Calculated properties

Calculations on Al(CH3)F_ads on ruthenium (0001) with rev-vdW-DF2 (remark: some starts fell apart, so it may be short-lived) yield a q_ads (Bader) of 0.72 e, a Δφ on adsorption at 1.02 nm² per adsorbate of 0.19 eV and a highest adsorbate normal-mode frequency (harmonic approximation) of 2968 cm^-1. Calculations on HfCl4 on aminated m-HfO2(001) (3.8 bridging NH2 and 3.8 bridging OH per nm²) (adsorbed without dissociation, 0.95/nm²) with r²SCAN+rVV10 (remark: the surface is metastable, as it has a lower form) yield an adsorbate net charge from Bader analysis of -0.13 e and a vacuum level shift upon adsorption of 1.51 eV.